DFT results

With DFT-r2SCAN, we obtain for the (10-10) face of Sc6WSb2 [P-62m] (d_slab = 13.1 Å) a calculated band-gap energy of 0.00 eV. Calculations on an isolated sheet of SnPtS2Se2 [Cm] (2 layers thick) with HISS yield a calculated band-gap energy of 1.58 eV. Calculations on Cd3ZnS3Te [Pm] with rev-vdW-DF2 yield a calculated band-gap energy of 0.71 eV. With DFT-PBEsol, we obtain for the (010) surface of NbVMo2B4 [Amm2] (7.9 Å film) a calculated band-gap energy of 0.00 eV. Calculations on B2AsP [P-4m2] with GW (G0W0@HSE06) yield a calculated band-gap energy of 2.10 eV. Calculations on a (110) film of Pd2InAl (about 9 Å thick, with Ga for the outermost Al) with DFT-r2SCAN yield a calculated band-gap energy of 0.00 eV. Calculations on Sc2Mo2C3 [P-1] with DFT-PBEsol yield a calculated band-gap energy of 0.00 eV. With HSE12s, we obtain for an isolated sheet of HfZrTaS6 [P312] (2 layers thick) a calculated band-gap energy of 0.00 eV. Calculations on the (110) face of Pt5Pd3 [P4/mmm] (d_slab = 9.8 Å) with HSEsol yield a calculated band-gap energy of 0.00 eV. With HISS, we obtain for an isolated sheet of ZrTeHI [R3m] (2 layers thick) a calculated band-gap energy of 1.30 eV. Calculations on the (100) face of YPt2Si [Pnma] (d_slab = 10.9 Å) with DFT-HSE06 yield a calculated band-gap energy of 0.00 eV. Calculations on the (110) face of ZrNiGe half-Heusler (d_slab = 4.1 Å) with HSEsol+SOC yield a calculated band-gap energy of 0.64 eV. With HSE03, we obtain for the (100) face of TaMnPt2 [I4/mmm] (d_slab = 5.8 Å) a calculated band-gap energy of 0.00 eV. With mBJ, we obtain for In5As2P2Sb [P1] a calculated band-gap energy of 0.81 eV. Calculations on Pt5Ni4 [C2/m] with DFT-HSE06 yield a calculated band-gap energy of 0.00 eV. With DFT-PBEsol, we obtain for the (001) face of Hf2Ni2Zn3 [C2/m] (d_slab = 11.6 Å) a calculated band-gap energy of 0.00 eV. With DFT-HSE06, we obtain for Ta5Nb2 [I4/mmm] a calculated band-gap energy of 0.00 eV. With vdW-DF-cx, we obtain for Mn2BrI5 [Amm2] a calculated band-gap energy of 0.00 eV. Calculations on the (100) face of CuBiS2 [Fdd2] (d_slab = 7.6 Å) with DFT-HSE06 yield a calculated band-gap energy of 1.94 eV. As measured, bulk CuBiS2 (Pnma) has a band gap of 1.65 eV. Calculations on MoRuNiSi3 [R3m] with DFT-HSE06 yield a calculated band-gap energy of 0.50 eV. With DFT-HSE06, we obtain for the (110) face of Ta2WCu [P4/mmm] (d_slab = 11.5 Å) a calculated band-gap energy of 0.00 eV. With DFT-HSE06, we obtain for a (101) slab of V8Sn (~12 Å thick ({310} of the parent cubic lattice), outermost Sn replaced by Pb) a calculated band-gap energy of 0.00 eV. With PBEsol+D3(BJ), we obtain for the (100) face of AlB2P2As [I-4m2] (d_slab = 3.4 Å) a calculated band-gap energy of 1.08 eV. With DFT-HSE06, we obtain for SrZnIn2Sn [I4mm] a calculated band-gap energy of 0.00 eV.